Simulation summary

monoclinic ordered HfS1.5Se0.5 (C2/m, monoclinic) was studied in HISS, where its theoretical E_gap equals 1.8 eV.